DFT results

methylated amorphous SiO2 (a model of SiOCH), with 2.8 Si-CH3 and 1.4 OH per nm², reaction O-H* + Ru(EtCp)2 → O-Ru(EtCp)* + EtCpH (Ru(EtCp)2 = bis(ethylcyclopentadienyl)ruthenium) at a full inhibitor layer of HCOOH (bound by HCOOH + OH* → CHO2* + H2O; 1.4 per nm²), less one molecule per cell,, 1.45 nm² cell by optB88-vdW//r2SCAN+rVV10 (remark: not checked against measurements; one patch of a glass that a learned potential made; the slab may have a lower form) → transition-state energy (relative to the separated reactants) 1.45 eV, activation barrier (from the adsorbed state) 2.33 eV, shift of the transition-state energy by the inhibitor (inhibited less uninhibited surface, each at its best site) 0.64 eV, reaction energy (from the separated reactants to the adsorbed products) 0.67 eV, reaction energy (from the separated reactants to the separated products) 2.13 eV